Simulation summary

## a-InGaZnO4 (low density, 5.53 g/cc), In atom (neighbours O at 2.03, 2.14, 2.14 and 2.27 Å; H at 1.87 Å; nearest metal Zn at 3.19 Å; 1.87 Å from the defect) at an O vacancy holding one H (charge 0; as H on metal; the missing O was bonded to 2 In and 1 Zn; nearest metals Zn at 1.9 Å, In at 2.2 Å, In at 2.2 Å, In at 3.2 Å and Zn at 3.2 Å)
HSE06 on r2SCAN geometries results
remark: a learned potential made the glass; it may ionize in a larger cell; this form is never the stable one in HSE06
s-projected atomic spin population (PAW sphere): 0.006 electrons
p spin population ρ_p inside the atom's PAW sphere: 0.009 electrons
d component of the site-projected spin magnetisation (PAW sphere): 0.002 electrons